When orthorhombic ZrAuGa (Pnma) is calculated with PBEsol (remark: without LO-TO splitting), the highest optical phonon frequency at Γ is 239 cm^-1.

When orthorhombic Y4ZnGa3 (Imm2) is calculated with r²SCAN+SOC (remark: doubtful: it includes the strain energy of another functional's geometry), the heat of formation is -0.7 eV per atom.

We ran LDA on a Zn-on-Au substitution (Zn_Au) in cubic HfAu2Al (Fm-3m) (1 out of 16) and found that its density of electronic states g(E) within roughly 0.4 eV on either side of the Fermi level is 0.329 states/eV per atom.

When an As-on-S substitution (As_S) in a sheet of TaSSe (1 out of 12) is calculated with MACE-MPA-0 (machine-learned potential), the substitution energy is 1.7 eV.